We ran r2SCAN+rVV10 on the reaction [C6H6N]* + Ru(tmm)(CO)3 → [C6H6N]Ru(tmm)(CO)2* + CO (Ru(tmm)(CO)3 = tricarbonyl(trimethylenemethane)ruthenium) at a full inhibitor layer of aniline (bound by aniline → C6H6N* + H*; 1.4 per nm²), less one molecule per cell, on dehydrated amorphous SiO$_{2}$ with 1.4 free OH groups per nm² and strained, exposed Si atoms (1.45 nm² cell) (remark: not checked against measurements; one patch of a glass that a learned potential made; the slab has a lower form) and found that its ΔE$_{r}$ for forming the adsorbed products from the non-interacting reactants is 1.26 eV.
When a Ga atom (bonded to 4 O; 3.50 Å from the defect) at an O vacancy (charge +2; the missing O was bonded to 2 In and 1 Zn; nearest metals Zn at 2.0 Å, In at 2.0 Å, In at 2.6 Å, Ga at 3.1 Å and Ga at 3.2 Å) in a-InGaZnO$_{4}$ obtained at a quenching rate of 270 K ps⁻¹ is calculated with HSE06 on r2SCAN geometries (remark: such values missed their lab check; a learned potential made the glass), the ⁷¹Ga quadrupolar coupling constant C_Q is 20.6 MHz.